## Rb2Pb2Te3 [C2/c, monoclinic]
r2SCAN+rVV10 results
volume per atom: 40 A^3/atom

## MgCu5Au7 [Imm2]
r2SCAN results
ρλ along the worst axis: 13.2 ×10⁻¹⁶ Ω m²

## Ag2HgGeTeSe3 [Cm, monoclinic]
r2SCAN+rVV10 results
band center ε_4p − E_F of occupied Se states: -3.19 eV

## Ca2Cu5Zn4 [Fmmm, orthorhombic]
r2SCAN results
optical absorption per unit volume of a small spherical particle in water between 400 and 700 nm: 26 μm²/μm³
optical absorption per unit volume of a small spherical particle in water between 700 and 1350 nm: 3.8 μm²/μm³

## Ba6ON2F3 [C2/m, monoclinic]
r2SCAN results
mean net atomic charge of Ba from Bader analysis: 1.32 e
mean net atomic charge of O from Bader analysis: -1.49 e
mean net atomic charge of N from Bader analysis: -1.87 e
mean net atomic charge of F from Bader analysis: -0.91 e

## La5RuAg [C2/c, monoclinic]
r2SCAN results
Drude plasma energy ħΩ_p: 1.99 eV
square root of the mean-square Fermi velocity: 2.38 ×10⁵ m/s
ρ_0λ product: 31.5 ×10⁻¹⁶ Ω m²
ħω_p,min: 1.65 eV
largest intraband plasma frequency: 2.25 eV
resistivity scaling figure of merit ρλ for the best axis: 24.3 ×10⁻¹⁶ Ω m²

## VMoPd [P4/nmm, tetragonal]
r2SCAN results
net magnetization: 0.067 T
spin polarization of the density of states at the Fermi level: 37 %

## Pu2Rh3Ga [R-3m, rhombohedral]
r2SCAN results
average Bader volume of Pu: 19.4 Å^3
average Bader volume of Rh: 18.3 Å^3
average Bader volume of Ga: 13.3 Å^3

## MgCuIn [P-62m, hexagonal]
r2SCAN results
CIE L*: 88
a* (CIELAB colour): -1
colour coordinate b*: -4
CIE 1976 a,b chroma: 4

## Ac3Nb2N5S2 [I4/mmm, tetragonal]
r2SCAN results
calculated band gap: 0.2 eV

## Hg3Se2F2 [I213]
r2SCAN results
conduction-band density-of-states effective mass: 0.27 m₀
effective conduction band density of states (300 K): 3.5e+18 cm^-3
energy distance from the lowest conduction band to the next: 1.21 eV
effective mass of a hole (m*_h): 3.5 m₀
m*_DOS,h: 12 m₀
effective density of states at the valence band edge at room temperature: 1e+21 cm^-3

## SrCaSi4 [I-4m2, tetragonal]
r2SCAN results
unscreened Drude plasma energy: 3.91 eV
smallest principal value of unscreened ħω_p: 3.00 eV
lowest volume plasmon energy E_p: 14.35 eV
plasmonic quality factor −ε_1/ε_2 at 633 nm: 0.33
absorptance averaged over the solar spectrum in the opaque limit: 42 %
daylight transmittance of a 10 nm film: 42 %

## BaLa2Ru [R3m, rhombohedral]
r2SCAN results
heat of formation: -0.2 eV/atom

## LaMo2O6 [P21, monoclinic]
r2SCAN+U results
volume per atom: 14 A^3/atom

## BaCuAmS3 [Cmcm, orthorhombic]
r2SCAN results
Drude plasma energy ħΩ_p: 1.35 eV
square root of the mean-square Fermi velocity: 1.98 ×10⁵ m/s
ρ_0λ product: 58.0 ×10⁻¹⁶ Ω m²
ħω_p,min: 0.43 eV
largest intraband plasma frequency: 1.95 eV
resistivity scaling figure of merit ρλ for the best axis: 28.9 ×10⁻¹⁶ Ω m²

## K2NaTlP2 [Ibam, orthorhombic]
r2SCAN+rVV10 results
mean net atomic charge of K from Bader analysis: 0.76 e
mean net atomic charge of Na from Bader analysis: 0.80 e
mean net atomic charge of Tl from Bader analysis: 0.34 e
mean net atomic charge of P from Bader analysis: -1.33 e